Calculated properties

Task: estimate the HSE06 hybrid DFT result for the (11-20) facet of InRh2Ba (R-3m) (9.2 Å thin film).
Answer: calculated band gap 0.00 eV

Q: What does DFT (PBEsol) give for Ni7Li4Cu (Pm)?
A: The calculated band gap is 0.00 eV.

Task: estimate the HSE06 hybrid DFT result for the (010) facet of In2Ti3Se6 (C2/m) (16.0 Å thin film).
Answer: calculated band gap 0.00 eV

Q: What does DFT-LDA give for ZnK4Sb2 (R-3m)?
A: The calculated band gap is 0.78 eV.

Task: estimate the HSEsol result for KCl3 (P-1).
Answer: calculated band gap 3.62 eV

Q: What does HSE06 hybrid DFT give for a (100) slab of ZrS (≈9 Å thick, S → Se substitution at the outermost S sites)?
A: The calculated band gap is 0.00 eV.

Task: estimate the DFT (PBEsol) result for a (001) slab of Sn2CaTe3 (around 13 Å thick, {110} surface in the parent cubic setting, substitutional Se on the outermost Te sites).
Answer: calculated band gap 0.76 eV

Q: What does HSE06 hybrid DFT give for the (100) surface of SrLa2S2F4 (I4/mmm) (6.0 Å film)?
A: The calculated band gap is 2.41 eV.